compound & space group & case & theory & closest C···N contact distance among N atoms adjacent to C or to its site before relaxation [angstrom] & longitudinal spring constant between carbon and its nearest nitrogen atom among the neighbors of its relaxed and initial positions [eV/Å²] & C–N distance for the 2nd nearest N atom among the neighbors of C and of its initial site [angstrom] & spring constant for stretching between carbon and the 2nd closest nitrogen atom adjacent to it or to its initial position [eV/Å²] & carbon–nitrogen separation (3rd closest N atom neighbouring C or its initial position) [angstrom] & longitudinal spring constant between carbon and its 3rd nearest nitrogen atom among the neighbors of its relaxed and initial positions [eV/Å²] \\
\hline
β-Si3N4 & P6_3/m & carbon replacing silicon (C_Si), charge -2, C relaxed off the site & GGA-PBEsol & 1.50 & 10.7 & 1.50 & 10.1 & 1.51 & 7.9 \\